{"compound": "nickel disilicide (0001) surface", "space_group": "#164", "system": "t_film = 21.2 Å", "method": "PBEsol", "mean distance to the closest neighbouring atom [Å]": 2.358, "vertical distance between the film's topmost and bottommost nuclei [Å]": 19.54, "smallest interatomic separation [Å]": 2.319}
{"compound": "O2 Pb1 Sn1 (11-20) surface", "space_group": "#160", "system": "t_film = 5.7 Å", "method": "PBE", "mean distance to the closest neighbouring atom [Å]": 2.155, "vertical distance between the film's topmost and bottommost nuclei [Å]": 4.065, "smallest interatomic separation [Å]": 2.043}